According to r2SCAN with HSE06 band edges, a substitutional Cl impurity at the Se site in monoclinic RuPSe (#14) has a zero-phonon line energy E$_{ZPL}$ for capture of a hole by the defect with charge 0 of 0.45 eV, a structural relaxation energy after a defect of charge 0 captures a hole of 0.17 eV, a mean energy of the phonons coupled to hole capture by a centre of charge 0 of 30 meV, a lower-bound Huang-Rhys factor for capture of a hole by the defect with charge 0 of 5.7, a classical barrier for nonradiative hole capture in charge state 0 of 0.12 eV and a vertical emission energy for radiative hole capture by the 0 state of 0.28 eV.
According to DFT-HSE06, the O self-interstitial in rhombohedral ordered Mg$_{0.5}$Hg$_{0.5}$O (#166) has a (+/0) defect level above the top of the valence band of 0.57 eV, a (+/0) defect level below the bottom of the conduction band of 2.64 eV, a (0/2−) defect level above the top of the valence band of 2.80 eV and a (0/2−) defect level below the bottom of the conduction band of 0.41 eV.
At the DFT-HSE06 level, the H interstitial adjacent to a substitutional N impurity at the O site in anatase (titania) (remark: the host may rearrange around N_O–H_i(+8); N_O–H_i(+8) may not be converged) shows a metastable (8+/7+) defect level above the top of the valence band of 1.76 eV and a metastable (8+/7+) defect level below the bottom of the conduction band of 1.89 eV.
According to r2SCAN+rVV10 with HSE06 band edges, interstitial F in SrSb2F12 (P-1) (in the growth that favours it most) has a defect formation energy ΔH$_{D}$,q (q = +1, E$_{F}$ = E$_{V}$) of 0.66 eV, a defect formation energy ΔH$_{D}$,q (q = 0, E$_{F}$ = E$_{V}$) of 1.59 eV and a defect formation energy ΔH$_{D}$,q (q = -1, E$_{F}$ = E$_{V}$) of 5.67 eV.
At the DFT-r2SCAN level, a neutral Nb vacancy in sulvanite Cu3NbSe4 (P-43m) (Nb-rich) shows an E$_{f}$ of 5.5 eV.
According to DFT-r2SCAN, a dilute substitutional O impurity at the C site in hafnium indium carbide MAX phase (#194) has a dissolution enthalpy under solute-saturated conditions of 0.50 eV and a solute-induced volume change of -2.7 Å³ per solute atom.
At the r2SCAN+rVV10 with HSE06 band edges level, the Al interstitial in 2H-tungsten diselenide (remark: further charges may be stable) shows a (2+/+) defect level above the top of the valence band of 0.35 eV, a (2+/+) defect level below the bottom of the conduction band of 1.15 eV, a (+/0) defect level above the top of the valence band of 1.45 eV and a (+/0) defect level below the bottom of the conduction band of 0.06 eV.
According to r2SCAN with HSE06 band edges, a substitutional F impurity at the O site in pyrochlore-type scandium disilicate (site 48f at 0.43 0.12 0.12, in the growth that favours it most) (remark: further charges may be stable) has a defect formation energy ΔH$_{D}$,q (q = +1, E$_{F}$ = E$_{V}$) of -3.08 eV.
At the r2SCAN+U level, a neutral vacancy on the Fe sublattice in monoclinic FeTi$_{2}$O$_{2}$(PO$_{4}$)$_{2}$ (#14) (Fe-rich) shows an E$_{f}$ of 2.7 eV.
According to DFT-r2SCAN, a statistically disordered mixed crystal of LaIn$_{x}$Sc$_{1-x}$O$_{3}$ (x = 0.375) (#62) has an E$_{form}$ of -3.4 eV/atom.
According to DFT-r2SCAN, a neutral vacancy on the S sublattice in hexagonal La$_{3}$CuGeS$_{7}$ (#173) (site 6c at 0.11 0.59 0.73, S-rich) has an E$_{f}$ of 2.0 eV.
At the r2SCAN with HSE06 band edges level, a vacancy on the O sublattice in monoclinic SrNb$_{2}$V$_{2}$O$_{11}$ (#8) (site 4b at 0.47 0.26 0.74, in the growth that favours it most) (remark: further charges may be stable; By its imaginary polar vibration the perfect crystal would distort at 0 K, and these numbers are for the undistorted form) shows a ΔH$_{f}$ (E$_{F}$ = E$_{VBM}$ + E$_{g}$/2) of -1.15 eV.
According to r2SCAN+rVV10 with HSE06 band edges, a substitutional P impurity at the S site in rhombohedral platinum(IV) sulfide (PtS$_{2}$) (#166) has a number of unpaired electrons per defect of charge +1 of 0.00, a number of unpaired electrons per defect of charge 0 of 1 and a number of unpaired electrons per defect of charge -1 of 0.00.
At the DFT-r2SCAN level, a (112) slab of tetragonal CaNiZnSi$_{2}$ (#119) (terminated by Si over CaNiZn) shows a vacuum work function of 4.2 eV.
According to DFT-r2SCAN, a (10$\bar{1}$0) slab of hexagonal Ca$_{3}$IrIn$_{3}$Sn$_{2}$ (#189) (terminated by Ca over Sn) has a half the trace of the surface stress tensor (tensile positive) of 1.2 N/m.
According to DFT-HSE06, the (0001) surface of LiSrP (P63/mmc) (ending in half a plane of LiP over Sr, from the bulk band edges) has a valence band maximum below the vacuum level of 4.3 eV.